[transition-state theory on HSE06-D3(BJ)//r²SCAN+rVV10] amorphous HfO2 with 6.7 OH per nm², reaction O-H* + ZrCp(NMe2)3 → O-Zr(C5H5)(NMe2)2* + HNMe2 (ZrCp(NMe2)3 = (cyclopentadienyl)tris(dimethylamido)zirconium) at a full inhibitor layer of (dimethylamino)trimethylsilane (bound by SiMe3(NMe2) + H* → SiC3H9* + C2H7N; 2.5 per nm²), less one molecule per cell,, 1.19 nm² cell, gas at 10 Pa (remark: not checked against measurements; a higher saddle may lie on the way; an unconfirmed saddle; one patch of a glass that a learned potential made; the separated products may be too high; with estimated vibrations): log10 of the net rate per site in s⁻¹ at 150 °C, for this reaction in the absence of competing ones = 0.8, log10 of the net rate per site in s⁻¹ at 250 °C, for this reaction in the absence of competing ones = -0.4, log10 of the net rate per site in s⁻¹ at 350 °C, for this reaction in the absence of competing ones = -1.3
[transition-state theory on HSE06-D3(BJ)//r²SCAN+rVV10] amorphous Al2O3 with 7.2 OH per nm², reaction O-[C3H9Si]* + WOCl4 → O-WCl4(O[C3H9Si])* at a full inhibitor layer of (dimethylamino)trimethylsilane (bound by SiMe3(NMe2) + H* → SiC3H9* + C2H7N; 2.7 per nm²), 1.11 nm² cell, gas at 10 Pa (remark: not checked against measurements; one patch of a glass that a learned potential made; the product can fall back, so it assumes a further step that takes 1 s; the slab has a lower form; with estimated vibrations): log10 of the net rate per site in s⁻¹ at 250 °C, for this reaction in the absence of competing ones = -10.0, log10 of the net rate per site in s⁻¹ at 400 °C, for this reaction in the absence of competing ones = -8.1, log10 of the net rate per site in s⁻¹ at 550 °C, for this reaction in the absence of competing ones = -8.2
[transition-state theory on optB88-vdW//r²SCAN+rVV10] pristine Ru(0001), reaction NiCp2 → C10H9Ni* + H* (by C-H scission; NiCp2 = bis(cyclopentadienyl)nickel) at a full inhibitor layer of aniline (bound by aniline → C6H6N* + ½ H2; 1.9 per nm²), at a gas pressure of 10 Pa, in a 1.57 nm² simulation cell (remark: not checked against measurements; assumes that the H is carried off; from a constrained structure, not a true saddle; the top may be a constrained point on the way into the layer; with estimated vibrations): log10 of the net rate per site in s⁻¹ at 150 °C, for this reaction in the absence of competing ones = 4.3, log10 of the net rate per site in s⁻¹ at 250 °C, for this reaction in the absence of competing ones = 4.2, log10 of the net rate per site in s⁻¹ at 350 °C, for this reaction in the absence of competing ones = 3.7
[transition-state theory on optB88-vdW//r²SCAN+rVV10] pristine W(110), reaction Zr(NMe2)4 → Zr(NMe2)3* + NMe2* (Zr(NMe2)4 = tetrakis(dimethylamido)zirconium) at a full inhibitor layer of aniline (bound by aniline → C6H6N* + ½ H2; 2.7 per nm²), at a gas pressure of 10 Pa, in a 1.48 nm² simulation cell (remark: not checked against measurements; an unconfirmed saddle; the product can fall back, so it assumes a further step that takes 1 s; with estimated vibrations): log10 of the net rate per site in s⁻¹ at 150 °C, for this reaction in the absence of competing ones = -18.6, log10 of the net rate per site in s⁻¹ at 250 °C, for this reaction in the absence of competing ones = -16.4, log10 of the net rate per site in s⁻¹ at 350 °C, for this reaction in the absence of competing ones = -16.1
[transition-state theory on optB88-vdW//r²SCAN+rVV10] pristine Cu(111), reaction [C4H9S]* + Ru(EtCp)(NC4H4) → EtCp* + [C4H9S]Ru(NC4H4) (Ru(EtCp)(NC4H4) = (ethylcyclopentadienyl)(pyrrolyl)ruthenium) at a full inhibitor layer of butanethiol (bound by BuSH → C4H9S* + ½ H2; 6.1 per nm²), less one molecule per cell,, at a gas pressure of 10 Pa, in a 1.48 nm² simulation cell (remark: not checked against measurements; an inhibitor lifts off the surface, over an unknown barrier; an unconfirmed saddle; includes a rearrangement of the surface; the top may be a constrained point on the way into the layer; with estimated vibrations): log10 of the net rate per site in s⁻¹ at 150 °C, for this reaction in the absence of competing ones = -27.2, log10 of the net rate per site in s⁻¹ at 250 °C, for this reaction in the absence of competing ones = -21.1, log10 of the net rate per site in s⁻¹ at 350 °C, for this reaction in the absence of competing ones = -17.1
[transition-state theory on r²SCAN+rVV10] O-terminated TiN(111) with 1 ML O on the sites of the next N layer and H on 1/3 of the O atoms, reaction O-H* + Ru(EtCp)2 → O-Ru(EtCp)* + EtCpH (Ru(EtCp)2 = bis(ethylcyclopentadienyl)ruthenium) at a full inhibitor layer of 3-hexyne (bound by hexyne + H* → C6H11*; 3.1 per nm²), less one molecule per cell,, at a gas pressure of 10 Pa, in a 1.62 nm² simulation cell (remark: not checked against measurements; a higher saddle may lie on the way; no saddle was found; the products lie above the transition state; with estimated vibrations): log10 of the net rate per site in s⁻¹ at 150 °C, for this reaction in the absence of competing ones = -19.3, log10 of the net rate per site in s⁻¹ at 250 °C, for this reaction in the absence of competing ones = -15.6, log10 of the net rate per site in s⁻¹ at 350 °C, for this reaction in the absence of competing ones = -13.2
[transition-state theory on ωB97M-V//r²SCAN+rVV10] amorphous SiO2 with 4.1 OH per nm², reaction O-[C3H9Si]* + Mo(MeCp)(CO)2(NO) → O-Mo(CO)2(NO)* + [C3H9Si]MeCp (Mo(MeCp)(CO)2(NO) = dicarbonyl(methylcyclopentadienyl)(nitrosyl)molybdenum) at a full inhibitor layer of (dimethylamino)trimethylsilane (bound by SiMe3(NMe2) + H* → SiC3H9* + C2H7N; 2.8 per nm²), 1.45 nm² cell, gas at 10 Pa (remark: not checked against measurements; from a constrained structure, not a true saddle; one patch of a glass that a learned potential made; the final products' energy is unknown; the slab has a lower form; with estimated vibrations): log10 of the net rate per site in s⁻¹ at 150 °C, for this reaction in the absence of competing ones = -43.9, log10 of the net rate per site in s⁻¹ at 250 °C, for this reaction in the absence of competing ones = -35.7, log10 of the net rate per site in s⁻¹ at 350 °C, for this reaction in the absence of competing ones = -30.2